Simulation summary

compound & space group & method & result \\
\hline
tetragonal NaH$_{2}$N & P$\bar{4}$2$_{1}$m, #113 & HSE06+BSE & E$_{b}$^exc of the direct-exciton ground state 0.879 eV; lowest dipole-allowed exciton energy 3.182 eV; n(589 nm) with excitonic effects 1.852 \\
trigonal potassium sodium copper selenide KNaCu$_{2}$Se$_{2}$ & P$\bar{3}$m1, #164 & hybrid DFT (HSE06) & calculated E$_{gap}$ 1.22 eV \\